Computed values

CuO3Ti (space group P-1, triclinic), N-on-O substitution (site 3 of 3), 1 out of 18
functional: r2SCAN+D3(BJ)
total spin magnetic moment of the cell: 1 μB
largest single-site spin moment (m_max): 0.660 μB

Cd4Hg2Se5Te (space group P3m1, trigonal), Al-on-Hg substitution (site 2 of 2), 1 out of 6
functional: vdW-DF3-opt1
energy of substitution: -1.17 eV

InLa3O6 (space group Cmc21, orthorhombic), Cd-on-In substitution, 1 out of 4
functional: vdW-DF-cx
remark: doubtful: it includes the strain energy of another functional's geometry
energy of substitution: 2.43 eV

SeTa2 (space group P4/nmm, tetragonal)
functional: optB88-vdW
DOS within ~0.4 eV of E_F: 0.614 states/eV per atom

CoPt5 (space group Cmmm), (010) surface, 11.6 Å film
functional: N12
work function Φ: 5.23 eV

AsBiSr (space group Cmcm, orthorhombic), neutral Bi vacancy, calculated in a cell of 30 atoms
functional: r2SCAN+rVV10
remark: doubtful: the cells may differ in a second way, such as a distortion that only some of them made, so their differences needn't come from the stated change
DOS within ~0.4 eV of E_F: 0.367 states/eV per atom

Cu5PdZn6 (space group Cmmm, orthorhombic)
functional: r2SCAN+D3(BJ)
volume: 12.5 A^3/atom

Bi2GaHf3Zr3 (space group P-62m, hexagonal)
functional: HSE06
elastic stiffness constant C33: 159.0 GPa
elastic stiffness constant C44: 69.77 GPa
max. Γ phonon freq. (computed cell): 275.3 1/cm
Poisson's ratio (Voigt–Reuss–Hill average): 0.265
longitudinal sound speed in the polycrystalline material: 4.299 km/s
aggregate shear-wave velocity V_S: 2.430 km/s

Al4Cu2Ti (space group R3m, rhombohedral), Sc-on-Ti substitution, 1 out of 4
functional: HSE06
DOS within ~0.4 eV of E_F: 0.383 states/eV per atom

CaFe2SiP, (100) film, about 8 Å thick, with Ba for the outermost Ca
functional: vdW-DF-cx
net magnetic moment μ: 0.34 μB per atom

BaAu3Bi3 (space group P63/m), neutral Au vacancy, 28-atom cell
functional: HSE06
DOS within ~0.4 eV of E_F: 0.328 states/eV per atom

C3Ta2W (space group I4/mmm, tetragonal), (001) face, 19.8 Å thick
functional: HSE03
calculated band gap: 0.00 eV

Ni8Cu3 (space group C2/m)
functional: MACE-MPA-0 (machine-learned potential)
bulk elastic modulus: 177 GPa

Ag2Zr (space group I4/mmm, tetragonal), (100) face, 3.5 Å thick
functional: r2SCAN
work function Φ: 4.04 eV

CNTa4 (space group C2/m, monoclinic), (010) face, 4.6 Å thick
functional: HISS
calculated band gap: 0.00 eV

BaPdSr3 (space group Pm-3m, cubic), Ag-on-Pd substitution, with 12.5% silver
functional: HISS
DOS within ~0.4 eV of E_F: 0.725 states/eV per atom